hydroxylated monoclinic HfO2(-111) (2.3 terminal OH nm⁻², 2.3 bridging OH nm⁻²), etch step *Hf + *OH + HF(g) + HF(g) → *Hf-F + HF(g) + H2O(g) (HF turning OH into H2O, with a second HF as the proton's relay), 1.31 nm² surface cell by rev-vdW-DF2//r²SCAN+rVV10 (remark: not checked against measurements; a better way to the gas may need less; no saddle was found) => overall activation energy with desorption included, taken as the largest climb from any state to a later one 2.17 eV
(01-12) face of α-AlF3 after addition of one AlF3 formula unit, ligand transfer F* + BBr3 → Br* + BFBr2, which hands Br to the added Al atom (originally bonded to 5 F), 1.92 nm² surface cell by HSE06-D3(BJ)//r²SCAN+rVV10 (remark: r2SCAN+rVV10 missed its lab check on barriers; a more strongly bound state lies off this path; the barrier may be largely the molecule's release from another site) => overall activation energy with desorption included, taken as the largest climb from any state to a later one 0.87 eV